Simulation summary

formula; system; method; remark; ⁶⁷Zn NQCC (C_Q) [MHz]
amorphous InGaZnO4; Zn atom (bonded to 5 O at 1.90 to 2.43 Å), defect-free, quenched sample 3; LAK on r2SCAN geometries; "such values missed their lab check; a learned potential made the glass; the sign means little, as η is near 1"; 41.1